DFT results

formula, functional, remark, result
vertical BiOCl/Sb2Te3 heterostructure of monolayers, r2SCAN+rVV10, -, interlayer binding energy per unit area 12.3 meV Å⁻²; interlayer spacing 3.46 Å; potential step due to the interface dipole -0.0319 eV
PdTeSe bilayer, r2SCAN+rVV10, this method failed a lab check: work of separation, work of separation 0.598 J/m^2
Ni2In3(10-10)/Ru(10-10) stack, r2SCAN+rVV10, -, work of separation 4.43 J/m^2; shortest interfacial contact distance 2.58 Å; ΔΦ (film relative to the substrate) -0.551 eV
vertical BiOBr/MoS2 heterostructure of monolayers, r2SCAN+rVV10 with HSE06 band edges, this method failed a lab check: barrier for holes, valence-band offset (bottom layer minus the top layer) 1.69 eV